Calculated properties

| formula | case | method | remark | E_B(Ru 3d5/2) − E_B(substrate Ru 3d5/2) [eV] |
|---|---|---|---|---|
| clean RuAl(110) | surface Ru atom (bonded to 6 Al and 4 Ru, and to O of the adsorbate; level with the adsorbate-free surface's top heavy atom) beside intact adsorbed Si(OEt)4, adsorbed at an areal density of 1.00/nm² | RPBE ΔSCF on r2SCAN+rVV10 geometries | its lab check passed, but had no case like this; at best metastable, as a reacted form is lower | 0.04 |